Calculated properties

Compound & Space group & Functional & Remark & Effective mass of electrons [m0] \\
\hline
ordered Zn$_{0.75}$Cd$_{0.25}$O$_{2}$ & R-3 & r2SCAN & doubtful & 1.39 \\